Computed values

a wurtzite Al₀.₆₇Sc₀.₃₃N(0001) thin-film capacitor with its top and bottom Mo(110) electrodes shorted together (8 cation planes thick, ordered alloy with zigzag chains of the rarer cation, bcc Mo strained to fit the film, abrupt single-domain model, with Ta in place of the metal of the electrode's first plane at its top interface, polarized away from the top interface, at the interface that the polarization points away from) was studied in r²SCAN+rVV10 (remark: not checked against measurements), where its N_contacts/A for Sc(film)–Ta(electrode) equals 18.1 per nm², its smallest interatomic separation between film-side Sc and electrode-side Ta equals 2.80 Å and its avg. contact length, film Sc to electrode Ta equals 3.40 Å.
polar orthorhombic (Pca21) Hf0.5Zr0.5O2 with Ge on 6.25% of the cation sites and Ti on 6.25% of the cation sites (stress-free, one quasi-random Hf14Zr14Ge2Ti2O64 cell, uniform polarization reversal with the polar and spacer layers swapping roles) was studied in r²SCAN+rVV10 (remark: this method missed its lab check; another path to the same state is lower; real films switch at far lower fields), where its forward intrinsic coercive field (maximum-slope estimate from the switching path) equals 7.6 MV/cm and its E_c (intrinsic, max. path slope, backward) equals 8.2 MV/cm.